First-principles data

crystal  case  method  remark  result
a-HfO2 (6.7 OH/nm²)  reaction O-H* + Hf(MeCp)2Me(OMe) → O-Hf(MeCp)2(OMe)* + CH4 (Hf(MeCp)2Me(OMe) = methoxo(methyl)bis(methylcyclopentadienyl)hafnium) at a full inhibitor layer of butanethiol (bound by BuSH + OH* → C4H9S* + H2O; 3.3 per nm²), 1.19 nm² supercell, gas pressure 10 Pa  transition-state theory on optB88-vdW//r2SCAN+rVV10  not checked against measurements; a surface atom is drawn up, over an unknown barrier; an unconfirmed saddle; one patch of a glass that a learned potential made; with estimated vibrations  log k (base 10, k in s⁻¹) for the surface reaction from the adsorbed state at 250 °C -15.1
amorphous Al2O3 with 7.2 OH per nm²  reaction O-[C3H9Si]* + MoO2Cl2 → O-MoO2Cl* + [C3H9Si]Cl at a full inhibitor layer of hexamethyldisilazane (bound by SiMe3(NHSiMe3) + H* → SiC3H9* + SiC3H11N; 2.7 per nm²), less one molecule per cell,, 1.11 nm² cell, gas at 10 Pa  transition-state theory on rev-vdW-DF2//r2SCAN+rVV10  not checked against measurements; one patch of a glass that a learned potential made; the slab has a lower form; with estimated vibrations  log k (base 10, k in s⁻¹) for the surface reaction from the adsorbed state at 400 °C 2.0
a-SiO2 (4.1 OH/nm²)  reaction O-H* + MoCl5 → O-MoCl4* + HCl at a full inhibitor layer of butyltrihydroxysilane (bound by Si(nBu)(OH)3 + H* → SiC4H11O2* + H2O; 2.8 per nm²), less one molecule per cell,, 1.45 nm² supercell, gas pressure 10 Pa  transition-state theory on HSE06-D3(BJ)//r2SCAN+rVV10  not checked against measurements; one patch of a glass that a learned potential made; the slab has a lower form; with estimated vibrations  log k (base 10, k in s⁻¹) for the surface reaction from the adsorbed state at 400 °C 3.9
bare Mo(110)  reaction HfCl4 → HfCl4* (between the inhibitors) at a full inhibitor layer of 3-hexyne (bound by hexyne → C6H9* + ½ H2; 3.3 per nm²), less one molecule per cell,, 1.54 nm² cell, gas at 10 Pa  transition-state theory on optB88-vdW//r2SCAN+rVV10  not checked against measurements; from a constrained structure, not a true saddle; the top may be a constrained point on the way into the layer; with estimated vibrations  log k (base 10, k in s⁻¹) for the surface reaction from the adsorbed state at 250 °C 8.4
clean (0001) facet of Co  reaction HfCl4 → HfCl3* + Cl* at a full inhibitor layer of acetylacetone (enol) (bound by Hacac → C5H7O2* + ½ H2; 2.7 per nm²), 1.47 nm² supercell, gas pressure 10 Pa  transition-state theory on rev-vdW-DF2//r2SCAN+rVV10  not checked against measurements; from a constrained structure, not a true saddle; the inhibitors move aside, over an unknown barrier; the top may be a constrained point on the way into the layer; with estimated vibrations  log k (base 10, k in s⁻¹) for the surface reaction from the adsorbed state at 250 °C 11.8
clean (0001) facet of Ru  reaction [C2H5O]* + RuCp2 → C5H5* + [C2H5O]Ru(C5H5) (RuCp2 = bis(cyclopentadienyl)ruthenium) at a full inhibitor layer of ethanol (bound by EtOH → C2H5O* + ½ H2; 5.7 per nm²), less one molecule per cell,, 1.57 nm² supercell, gas pressure 10 Pa  transition-state theory on optB88-vdW//r2SCAN+rVV10  not checked against measurements; a lower path may exist; an inhibitor lifts off the surface, over an unknown barrier; from a constrained structure, not a true saddle; with estimated vibrations  log k (base 10, k in s⁻¹) for the surface reaction from the adsorbed state at 250 °C -6.5
amorphous Ta2O5 with 4.7 OH per nm², carrying the product of O-H* + Ru(tmm)(CO)3 → O-Ru(CO)3(tmm·H)*  reaction Ru(CO)3(tmm·H)* + H2 → RuH(CO)3* + tmm·H2, 1.27 nm² cell, gas at 10 Pa  transition-state theory on optB88-vdW//r2SCAN+rVV10  not checked against measurements; one patch of a glass that a learned potential made; the slab has a lower form; with estimated vibrations  log k (base 10, k in s⁻¹) for the surface reaction from the adsorbed state at 250 °C -2.8
amorphous Si3N4 with 4.3×10¹⁴ cm⁻² NH2 and 4.3×10¹⁴ cm⁻² NH  reaction [C11H19O2]* + Hf(NMe2)4 → NMe2* + [C11H19O2]Hf(NMe2)3 (Hf(NMe2)4 = tetrakis(dimethylamido)hafnium) at a full inhibitor layer of 2,2,6,6-tetramethyl-3,5-heptanedione (enol) (bound by Hthd + NH2* → C11H19O2* + NH3; 1.7 per nm²), less one molecule per cell,, 1.16 nm² supercell, gas pressure 10 Pa  transition-state theory on rev-vdW-DF2//r2SCAN+rVV10  not checked against measurements; from a constrained structure, not a true saddle; its edge-sharing tetrahedra may be unusually reactive; one patch of a glass that a learned potential made; other bonds change too; the reference layer relaxed to a lower form; the slab has a lower form; with estimated vibrations  log k (base 10, k in s⁻¹) for the surface reaction from the adsorbed state at 250 °C -40.8
clean (110) facet of W  reaction HfCl4 → HfCl3* + Cl* at a full inhibitor layer of iodoethane (bound by EtI → C2H4* + I* + ½ H2; 2.7 per nm²), less one molecule per cell,, 1.48 nm² supercell, gas pressure 10 Pa  transition-state theory on optB88-vdW//r2SCAN+rVV10  not checked against measurements; a lower path may exist; from a constrained structure, not a true saddle; the inhibitors move aside, over an unknown barrier; the reference layer relaxed to a lower form; the top may be a constrained point on the way into the layer; with estimated vibrations  log k (base 10, k in s⁻¹) for the surface reaction from the adsorbed state at 250 °C 2.9
Si0.5Ge0.5(100)-(2×1) with the dangling bond of each dimer atom saturated by one H  reaction Ge-H* + Ge2H6 → Ge-GeH3* + GeH4, 1.22 nm² supercell, gas pressure 10 Pa  transition-state theory on HSE06-D3(BJ)//r2SCAN+rVV10  r2SCAN+rVV10 missed its lab check on sticking probabilities; one random arrangement of the alloy; with estimated vibrations  log k (base 10, k in s⁻¹) for the surface reaction from the adsorbed state at 250 °C -9.5
clean (100)-oriented TiN surface  reaction [C4H7O]* + Ru(chd)(CO)3 → [C4H7O]Ru(chd)(CO)2* + CO (Ru(chd)(CO)3 = tricarbonyl(1,3-cyclohexadiene)ruthenium) at a full inhibitor layer of butanal (bound by butanal → C4H7O* + ½ H2; 5.6 per nm²), less one molecule per cell,, 1.78 nm² supercell, gas pressure 10 Pa  transition-state theory on optB88-vdW//r2SCAN+rVV10  not checked against measurements; its electronic state is in doubt; with estimated vibrations  log k (base 10, k in s⁻¹) for the surface reaction from the adsorbed state at 250 °C -12.5
amorphous TiO2 with 4.1 OH per nm²  reaction MoO2Br2 → MoO2Br* + Br*, 1.46 nm² cell, gas at 10 Pa  transition-state theory on rev-vdW-DF2//r2SCAN+rVV10  this method missed its lab check on sticking probabilities; one patch of a glass that a learned potential made; the saddle may be that of another motion; with estimated vibrations  log k (base 10, k in s⁻¹) for the surface reaction from the adsorbed state at 250 °C 11.0